r2SCAN with HSE06 band edges predicts that a Si-on-Ga antisite in Ga₂O₈Si₂Sr [C2/c] (site 8f at 0.13 0.07 0.88, in the growth that favours it most) has a defect formation energy at mid-gap of -1.10 eV.